{"formula": "CsZn₂BO₃Cl₂", "sg": "R32", "case": "N-for-O substitution (N(O)), on 1 of 12 sublattice sites", "xc": "r2SCAN", "ΔE_sub [eV]": 4.57}
{"formula": "Mg4Pb4Te3SSe4", "sg": "P1", "xc": "PBEsol", "atomic volume [A^3/atom]": 25.9}
{"formula": "Y₃PtAl₃Ge₂", "sg": "P-62m", "case": "neutral missing Ge atom (v(Ge)), 27-atom host supercell, chemical potentials taken from the elemental phases", "xc": "r2SCAN", "formation energy [eV]": 2.26}
{"formula": "Ba₂SrIn", "sg": "I-4", "case": "(1 1 0) slab, film thickness 10.0 Å", "xc": "MS-B86bl", "average DOS within approximately ±0.2 eV of the Fermi level [states/eV per atom]": 1.310}
{"formula": "Ti₄GaGeN₂", "sg": "P-6m2", "case": "Pb-for-Ga substitution (Pb(Ga)), on 1 of 4 sublattice sites", "xc": "v2-sregTM", "average DOS within approximately ±0.4 eV of the Fermi level [states/eV per atom]": 0.522}
{"formula": "Ca₄MgGa₃", "sg": "P4/mmm", "case": "Hg-for-Ga substitution (Hg(Ga)) (site 1 of 3), on 1 of 12 sublattice sites", "xc": "r2SCAN-L", "remark": "doubtful: it includes the strain energy of another functional's geometry", "ΔE_sub [eV]": -0.01}
{"formula": "TiMo3Se4Te4", "sg": "P3m1", "case": "neutral Mo vacancy (site 2 of 3), 36-atom cell", "xc": "SOGGA", "largest local magnetic moment (spin contribution) [μB]": 0.000}
{"formula": "Sc₄Cu₂ZnAl", "sg": "R-3m", "case": "neutral antisite Zn on the Cu sublattice (Zn(Cu)), 32 atoms per supercell", "xc": "HSE06", "average DOS within approximately ±0.4 eV of the Fermi level [states/eV per atom]": 0.521}